Simulation summary

crystal & system & theory & smallest lanthanum–nitrogen internuclear separation (central atom to ligand) [angstrom] & maximum centre-to-ligand La–N distance [angstrom] & minimum N-La-N angle [degrees] & largest angle subtended at La by two N atoms [degrees] \\
\hline
gaseous La(NMe2)3⁺ & doublet, cation of: tris(dimethylamido)lanthanum & ωB97X-D3(BJ) & 2.223 & 2.596 & 95 & 116 \\